With BEEF-vdW on rev-vdW-DF2 geometries, we obtain for an ordered monolayer of the sulfonic acid C10H5F17O3S (R-SO3H → RSO3* + ½ H2, R = 1H,1H,2H,2H-perfluorodecyl) on bare RuAl(110) (2.66 molecules per nm², 1 per cell) (remark: not checked against measurements; r2SCAN+rVV10's magnetism here may be an artefact) a monolayer formation energy per molecule from the uncoated substrate and the vapor (negative values favorable) of -2.19 eV and a bare-substrate work function of 4.91 eV.

Calculations on an ordered monolayer of the thiol C7H8S (R-SH → RS* + ½ H2, R = benzyl) on Ta(110) (clean surface) (areal density 5.21 nm⁻², 2-molecule supercell) with BEEF-vdW on rev-vdW-DF2 geometries (remark: not checked against measurements) yield a monolayer formation energy per molecule from the uncoated substrate and the vapor (negative values favorable) of -2.23 eV and a bare-substrate work function of 5.01 eV.

With rev-vdW-DF2, we obtain for an ordered monolayer of the silanetriol C8H20O3Si (O-H* + R-Si(OH)3 → O-Si(OH)2R* + H2O, R = octyl) on hydroxylated wurtzite ZnO(0001), with 5.6 bridging OH per nm² (areal density 3.7 nm⁻², 2-molecule supercell) (remark: not checked against measurements; the polar slab has an unscreened field; the silanes aren't cross-linked; protons moved, so the layer isn't quite the equation's product; includes a rearrangement of the surface) a monolayer formation energy per molecule from the uncoated substrate and the vapor (negative values favorable) of -2.08 eV and a monolayer formation energy per unit area from the uncoated surface and the gas (negative if favourable) of -7.7 eV/nm².

Calculations on an ordered monolayer of the phosphonic acid C11H23O3P (R-PO(OH)2 → RPO3H* + ½ H2, R = undec-10-enyl) on bare Ir(111) (3.93 molecules per nm², 1 per cell) with r2SCAN+rVV10 on rev-vdW-DF2 geometries (remark: not checked against measurements; a thicker slab probably binds a little more strongly) yield a monolayer formation energy per molecule from the uncoated substrate and the vapor (negative values favorable) of -2.32 eV.